Computed values

We ran r²SCAN+U, with Ho³⁺ and U = 5 eV on monoclinic Ho$_2$NBr$_3$ (space group C2/m) (U: 5, valence: 3) and found that its position of the highest filled 4f level by r2SCAN+U is -4.2 eV and its position of the lowest empty 4f level by r2SCAN+U is 3.7 eV.
When monoclinic europium oxysulfate (space group C2/c) (U: 5, valence: 3) is calculated with r²SCAN+U, with Eu³⁺ and U = 5 eV, the position of the highest filled 4f level by r2SCAN+U is -3.7 eV and the position of the lowest empty 4f level by r2SCAN+U is 2.0 eV.
When tetragonal Eu$_2$TiO$_4$ (space group I4/mmm) (U: 5, valence: 2) is calculated with r²SCAN+U, with Eu²⁺ and U = 5 eV, the position of the highest filled 4f level by r2SCAN+U is 2.1 eV and the position of the lowest empty 4f level by r2SCAN+U is 12.7 eV.
When orthorhombic Na$_2$GdCl$_5$ (space group Pnma) (U: 5, valence: 3) is calculated with r²SCAN+U, with Gd³⁺ and U = 5 eV, the position of the highest filled 4f level by r2SCAN+U is -6.0 eV and the position of the lowest empty 4f level by r2SCAN+U is 6.0 eV.